Q: What does r²SCAN give for CoCuAl$_{2}$(110) surface [P4/mmm] (film 4.0 angstroms in thickness) (remark: doubtful: it includes the strain energy of another functional's geometry)?
A: The E$_{surf}$ is 1.71 J m-2.

Task: estimate the GGA-PBE result for the (100) surface of TaSiAs [P4/nmm] (8.7 Å film) (remark: doubtful: it includes the strain energy of another functional's geometry).
Answer: E$_{surf}$ 1.96 J m-2